| formula | symmetry | case | theory | remark | result |
|---|---|---|---|---|---|
| Si0.5Ge0.5(100)-(2×1), with one F on each dimer atom | - | etch step (*Si)SiF3 + *Ge-F → *Si-*Ge + SiF4(g), where the two that stay were already bonded before the step (SiF4 leaving, with a neighbour's F; once the site has reacted with 2 F2), at the Si that starts bonded to F at 1.56, F at 1.58, F at 1.60 and Si at 2.33 Å, whose 2.33 Å bond breaks, 1.22 nm² cell | transition-state theory on rev-vdW-DF2//r²SCAN+rVV10 | r2SCAN+rVV10 missed its lab check on barriers; one random arrangement of the alloy | log10 of the barrier-crossing rate constant in s⁻¹ at 25 °C -2.1; log10 of the barrier-crossing rate constant in s⁻¹ at 250 °C 4.3; log10 of the barrier-crossing rate constant in s⁻¹ at 600 °C 7.6 |
| bare TiO2-terminated tetragonal SrTiO3(001) | - | etch step *TiCl + HCl(g) → *TiCl-Cl + H (on 1 O) (HCl splitting its H-Cl bond; once the site has reacted with 1 HCl), 1.21 nm² slab cell | RPBE//r²SCAN+rVV10 | not checked against measurements; other bonds change too; the product isn't quite the equation's | reaction energy from the separated reactants to the product -1.06 eV |
| aqueous conversion of [Hf(HPO4)(H2PO4)(OH)3(H2O)]²⁻ (distorted octahedral, singlet, ligand bound by 2 phosphoryl O, protonated at phosphoryl O ×3) to [Hf(HPO4)2(OH)2]²⁻ (octahedral, singlet, ligand bound by 4 phosphoryl O, protonated at phosphoryl O ×2) | - | balanced by liquid water; ligand, in any protonation state: phosphate | LC-ωPBE-D3(BJ)/SMD//B3LYP-D4 with no outer waters | not checked against measurements | standard-state Gibbs free energy change (25 °C) -2.9 kJ/mol |
| non-crystalline In–Ga–Zn oxide with [In]:[Ga]:[Zn] = 5:1:3 | - | O atom (neighbours Zn at 1.99 Å (which has 3 O), In at 2.13 Å (5 O), In at 2.25 Å (6 O), In at 2.41 Å (5 O); 2.51 Å from the defect) at an O vacancy (charge 0; the missing O was bonded to 2 In and 2 Zn; nearest metals Zn at 1.6 Å, Zn at 1.7 Å, In at 2.0 Å, In at 2.3 Å and Ga at 3.3 Å), broadened by 1 eV, energy scale aligned to the experimental peak of ZnO | r²SCAN with a full core hole | such values missed their lab check; a learned potential made the glass; the structure isn't a minimum in HSE06 | O K-edge XANES onset energy at σ = 0.25 Mb 530.71 eV; center of mass of the O K-edge XAS spectrum between 528 and 548 eV 538.11 eV; O K-edge NEXAFS peak position (1st of 3) 532.9 eV; O K-edge NEXAFS peak energy (2nd peak out of 3) 538.0 eV; energy position of peak 3 of 3 in the O K-edge absorption spectrum 542.6 eV |
| hydrogenated amorphous silicon (a-Si:H) containing 10% hydrogen (H12Si108 supercell) | - | one Xe atom, in the limiting constriction of one cell, whose centre lies 1.38 Å from the nearest atom of the undistorted network, shortest contact 2.67 Å for Xe···Si | PBE0-D3(BJ) on r²SCAN+rVV10 geometries | not checked against measurements; a learned potential made the glass; bonds of the glass change; what the saddle joins is unconfirmed; the barrier is only a lower bound for its path; another electronic state may be lower; a lower path may be missing | permeation barrier (highest point on the lowest-barrier path through the glass, relative to the free gas) 5.89 eV; diffusion barrier (highest point on the lowest-barrier path through the glass, relative to the lowest-energy site) 5.73 eV |
| Al3Sc | Pm-3m | Br bound to the Al vacancy, Br with 4 Sc and 8 Al neighbors | r2SCAN meta-GGA | rough, from a coarse k-mesh | trace of the relaxation volume tensor 12.4 Å³ |
| oxidative attack by aqueous H2SO5 on the Ge–H bond of the Ge model cluster Ge(GeH3)3-H | - | 3 additional explicit water molecules, 1 M preassociated etchant, single-step oxidation | r²SCAN-D4/SMD//B3LYP-D4 | this method missed its lab check; the change with temperature is unreliable; B3LYP-D4 and ωB97M-V disagree, so the saddle may be misplaced; ωB97M-V's barriers for Ge and SiGe are far above those from measured etch rates | log₁₀(k_TST/s⁻¹) per bond (80 °C, [preassociated etchant] = 1 M) 3.3; log₁₀(k_TST/s⁻¹) per bond (130 °C, [preassociated etchant] = 1 M) 3.4 |
| Ti6 cluster adsorbed on monolayer MoTe2 | - | prior to any reaction with the substrate | DFT (PBEsol) | the same calculation in r2SCAN+rVV10 missed its lab check; the flat form isn't level | total energy difference, heaped or upright configuration minus flat-lying configuration -1.42 eV |